Simulation summary

DFT-r2SCAN gives LaNi8P2 (C2/m) a ρλ figure of merit along the worst transport axis of 21.0 ×10⁻¹⁶ Ω m². DFT-r2SCAN predicts that TiCu4Zn3 (P4/mmm) has a ρλ figure of merit along the worst transport axis of 15.1 ×10⁻¹⁶ Ω m². r2SCAN+rVV10 gives Cs3Pb2CeSe6 (C2/m) a ρλ figure of merit along the worst transport axis of 434 ×10⁻¹⁶ Ω m². DFT-r2SCAN gives Ba5Pt2Au5 (C2/m) a ρλ figure of merit along the worst transport axis of 39.7 ×10⁻¹⁶ Ω m². DFT-r2SCAN predicts that Sc6RuGe2 (P-62m) has a ρλ figure of merit along the worst transport axis of 54.2 ×10⁻¹⁶ Ω m² and a transport spin polarisation of 4 %. DFT-r2SCAN gives Sc2Co2In (Immm) a ρλ figure of merit along the worst transport axis of 33.3 ×10⁻¹⁶ Ω m². DFT-r2SCAN predicts that CaY2Mg9 (R-3m) has a ρλ figure of merit along the worst transport axis of 18.7 ×10⁻¹⁶ Ω m² and a transport spin polarisation of -16 %. DFT-r2SCAN gives SrNi3Ge2 (P63/mmc) a ρλ figure of merit along the worst transport axis of 147 ×10⁻¹⁶ Ω m². DFT-r2SCAN predicts that Sc2Ir5Si3 (Cmc21) has a ρλ figure of merit along the worst transport axis of 211 ×10⁻¹⁶ Ω m². r2SCAN+rVV10 gives Y2ZnSb (Amm2) a ρλ figure of merit along the worst transport axis of 38.2 ×10⁻¹⁶ Ω m². DFT-r2SCAN predicts that Mg2VAu8 (C2/m) has a ρλ figure of merit along the worst transport axis of 33.1 ×10⁻¹⁶ Ω m². DFT-r2SCAN gives CaLaPd2Pt6B2 (P6/mmm) a ρλ figure of merit along the worst transport axis of 30.4 ×10⁻¹⁶ Ω m².